cubic rhodium aluminide in Pm$\bar{3}$m, unsupported (110) film with a thickness of 4 nm, made, 19-layer slab at 300 K, current in the [001] direction
functional: PBEsol on rescaled r²SCAN geometries
remark: not checked against measurements
ballistic conductance per unit width for a Fermi level shift of -0.2 eV: 22.6 G₀/nm
ballistic conductance per unit width for a Fermi level shift of -0.1 eV: 24.0 G₀/nm
ballistic conductance per unit width for a Fermi level shift of +0.1 eV: 26.7 G₀/nm
ballistic conductance per unit width for a Fermi level shift of +0.2 eV: 30.7 G₀/nm